Calculated properties

[DFT-LDA] trigonal Ti6N [P-31m]: formation energy = -0.69 eV/atom
[GGA-PBEsol] Hg2Zn2Se3S [C2]: formation energy = -0.45 eV/atom
[r²SCAN] hexagonal NbCd2 [P6/mmm]: volume = 19.5 Å³/atom
[GGA-PBEsol] tetragonal RbAgCdTe2 [I-4m2]: hole mass (harmonic mean over directions) = 1.011 m_e, shear modulus (Hill average) = 8.14 GPa, Young's modulus (Hill average) = 21.94 GPa, elastic constant C11 = 54.63 GPa, elastic constant C12 = 8.72 GPa
[r²SCAN] tetragonal Cu3PtGa4 [P4/mmm]: volume = 13.9 Å³/atom
[PET-OMat-S (machine-learned potential)] Ti3W2Al [P4/mmm]: elastic constant C44 = 42.21 GPa, Poisson's ratio (Hill average) = 0.370, longitudinal speed of sound in a polycrystal = 4.732 km/s, transverse speed of sound in a polycrystal = 2.152 km/s, elastic Debye temperature = 285.4 K
[HSE] tetragonal Ga2Se2Te [I41md]: computed smallest direct gap = 2.669 eV
[GGA-PBEsol] rhombohedral BeCd2ZnTe4 [R3m]: elastic Debye temperature = 197.7 K